WFe₂O₆ in No. 136 by r2SCAN+U, with HSE06's ε∞ => highest vibration at Γ, with the longitudinal shift 851 cm⁻¹, static birefringence 0.32
NaLi2P in Fm-3m by r2SCAN+rVV10 => volume 14.9 Å³/atom
KSbSeS in Cc by r2SCAN+rVV10 => energy of formation -0.82 eV/atom
LiAlSiS4 in Pc by r2SCAN+rVV10 => energy of formation -1.13 eV/atom
Cs3TlCu4Ge4Se12 in P4cc by HSE06 hybrid DFT => volume 31.6 Å³/atom
Ba3CaMg5Bi6 in P31m, (11-21) surface by r2SCAN meta-GGA => surface energy 0.36 J/m2
Y₃C₁₂P₂ in No. 166 by r2SCAN+rVV10 => volume 12.6 Å³/atom
WAlGe in Fdd2 by r2SCAN meta-GGA => calculated band gap 0.00 eV
Al₂GaC in No. 164 by r2SCAN meta-GGA => volume 13.7 Å³/atom
ErCl₃ in No. 87 by r2SCAN+rVV10 => volume 32.5 Å³/atom
orthorhombic WO2 in Pnma, temperature: 300 by HSE06 hybrid DFT => lattice thermal conductivity along c at 300 K by the Boltzmann equation in HSE06 23.01 W/(m K), rise in the lattice thermal conductivity in HSE06 at 300 K with one isotope of each element 1.9 %
Li2Si in Pnma by r2SCAN meta-GGA => volume 14.3 Å³/atom